When the ligand transfer O* + NbF5 → O-NbF4* + F*, which hands F to a top Zn atom (originally bonded to 3 O) on bare wurtzite ZnO(10-10) (1.34 nm² cell) is calculated with r2SCAN+rVV10, the Bader charge of the reacting Zn atom at the transition state is 1.35 e, the Bader charge of the reacting O atom at the transition state is -1.18 e, the Bader charge of the reacting Nb atom at the transition state is 2.98 e and the Bader charge of the reacting F atom at the transition state is -0.75 e. We ran r2SCAN+rVV10 on the ligand transfer F* + AlCl(CH3)2 → Cl* + AlF(CH3)2, which hands Cl to a top Zn atom (originally bonded to 5 F) on ZnF₂(110) (cell area 1.65 nm²) and found that its Bader charge of the reacting Zn atom at the transition state is 1.43 e, its Bader charge of the reacting F atom at the transition state is -0.86 e, its Bader charge of the reacting Al atom at the transition state is 2.50 e and its Bader charge of the reacting Cl atom at the transition state is -0.63 e.